crystal; symmetry; case; lab value; functional; remark; result
bismuth oxytelluride(101) slab; I4/mmm; slab thickness = 11.5 Å; -; PBEsol; -; electron affinity (EA) 3.48 eV
wurtzite zinc(II) selenide; P6_3mc; arsenic replacing selenium, +2% biaxial strain in the (0001) plane, 1/18 doping; -; LDA; doubtful: it includes the strain energy of another functional's geometry; energy of substitution 2.13 eV
LaCu2Ge2; I4/mmm; neutral La vacancy, 25-atom cell, from the pure elements; -; PET-OMat-S (machine-learned potential); -; ΔEf 4.15 eV
ordered MgSn0.75Si0.25N2; P3m1; -; -; PBE; -; "density ρ 4.562 g/cm³; mean nearest-neighbor separation 1.956 Å; unit-cell edge length a 6.737 Å; unit-cell parameter c 5.496 Å; average nearest-neighbor distance for silicon atoms 1.678 Å; average nearest-neighbor distance for tin atoms 2.003 Å"
ordered Sn0.5Si0.5C; P6_3mc; bismuth replacing tin, with 12.5% bismuth; -; PBE0; doubtful; "net magnetic moment of the simulation cell (spin only) 0.500 Bohr magnetons; max. atomic spin moment ms 0.153 Bohr magnetons"
chalcopyrite-type ZGP(110) slab; -; slab thickness = 5.8 Å; -; MACE-MPA-0 (machine-learned potential); -; surface formation energy 0.66 J/m^2
Sb2Se2Te; R-3m; sheet, 2-layer; -; HSE06; -; calculated minimum direct band gap 0.745 eV
ScInO3; R3c; neutral copper at an interstitial site, 40-atom cell, chemical potentials of the pure elements; -; AM05; doubtful: it includes the strain energy of another functional's geometry; ΔEf 3.91 eV
orthorhombic silver difluoride; -; sheet, 1-layer; -; rev-vdW-DF2; -; formation energy per atom -1.04 eV per atom
Ac; Fm-3m; (110) surface, 7.8 Å film; -; r2SCAN; -; surface formation energy 0.71 J/m^2
ZrSnS4; -; (110) film, about 8 Å thick ({100} on the underlying cubic axes), with Se for the outermost S; -; PBE; -; electron affinity (EA) 5.13 eV
Fe3CoPdNi; Cm; (010) surface, 7.2 Å film; -; EAM (force field); -; surface formation energy 1.73 J/m^2
MgNSe3; R-3; oxygen replacing nitrogen, with 25% oxygen; -; r2SCAN+rVV10; -; D(E) averaged from about 0.4 eV below to about 0.4 eV above EF 0.187 states/eV per atom
rock-salt aluminum nitride(001) slab; -; slab thickness = 14.2 Å; AlN (wurtzite, P63mc): electron affinity 1.9 eV (298 K); HSE06@PBE; -; electron affinity (EA) 1.13 eV
stannous oxide; Pmn2_1; sheet, 2-layer; SnO (P4/nmm): electron affinity 3.8 eV (printed film about 4 nm thick, UPS); LDA; -; electron affinity (EA) 3.42 eV
Pt3PdSi4; Pm; neutral silicon monovacancy (site 2 of 4), 32-atom host supercell; -; PBEsol; -; D(E) averaged from about 0.4 eV below to about 0.4 eV above EF 0.229 states/eV per atom
Si2GeC; P-4m2; -; -; MACE-MPA-0 (machine-learned potential); doubtful: the cell and its end members may not have kept one structure; SiGe–SiC mixing energy (F-43m endmembers as reference) 310.8 meV/atom
Mo3Sn; P63/mmc; (0001) surface, 4.7 Å film; -; PW91; -; D(E) averaged from about 0.2 eV below to about 0.2 eV above EF 0.784 states/eV per atom
β-W-type Nb3In; -; -; -; PBEsol; -; D(E) averaged from about 0.4 eV below to about 0.4 eV above EF 1.299 states/eV per atom
ordered PtPdGe0.5Si1.5; Pm; gallium replacing silicon (site 2 of 3), with 8.33% gallium; -; PBEsol; -; D(E) averaged from about 0.4 eV below to about 0.4 eV above EF 0.255 states/eV per atom
W2FeB2; Immm; -; -; LDA; -; D(E) averaged from about 0.4 eV below to about 0.4 eV above EF 0.587 states/eV per atom
ZrTe2; P-3m1; sheet, 4 layers; -; r2SCAN; -; work function φ 5.00 eV
ZnS; R3m; Ga substituting for Zn (site 3 of 4), 1 in 16; -; PBEsol; -; energy of substitution 1.58 eV
TiTaSi4(010) slab; Amm2; slab thickness = 3.5 Å; -; PBEsol; -; work function φ 4.72 eV